Simulation summary

At the the study of doping limits (r2SCAN+rVV10, against HSE06's band edges) level, Ca3MgSb2N6 in C2/m shows a VBM-referenced Fermi energy at the hole-doping limit of 1.10 eV, an n-type doping limit below the conduction band minimum of 0.55 eV and a doping limit (lesser of n-type and p-type) of 0.55 eV.
According to HSE06, AgCdBr3 in R-3 has a net magnetic moment μ of 0.00 μB/atom.
At the r2SCAN level, PrRh4Hg2B2 in P6/mmm shows a bulk modulus B of 123 GPa.
At the r2SCANh level, LiCuAl2S4 in I-4 shows a theoretical direct gap Eg^dir of 3.46 eV, a calculated density of 2.77 g/cm^3 and a decomposition energy ΔEd (compound minus competing phases) of 6 meV per atom.